DFT results

Q: What does r2SCAN+rVV10 give for monoclinic Rb2SHBr (space group P21/m, No. 11)?
A: The formation energy relative to the convex hull is 14 meV atom⁻¹, the atomisation energy per atom is 3.05 eV atom⁻¹ and the mass density is 3.01 g/cm³.

Q: What does r²SCAN give for tetragonal intermetallic TaNb4Zn (space group P4/mmm, No. 123)?
A: The V/N is 17.3 Å^3/atom.

Q: What does r²SCAN give for tetragonal barium gold fluoride (BaAu2F8) (space group I-4, No. 82)?
A: The incompressibility is 24 GPa.

Q: What does r²SCAN give for orthorhombic strontium magnesium germanide (SrMg5Ge2) (space group Immm, No. 71)?
A: The Mg–Ge nearest-neighbor distance is 2.74 angstrom and the Sr–Ge nearest-neighbor distance is 3.37 angstrom.